First-principles data

CF2 on α-cristobalite SiO2 (101) with 4.9 F per square nanometre, coverage 0.61 per nm², reacted: CF3 (with F from the surface, on Si) | ωB97M-V//r2SCAN+rVV10 (remark: not checked against measurements; other products may be lower) | reaction energy for chemisorption from the gas, with reaction at the surface (negative = exothermic): -0.64 eV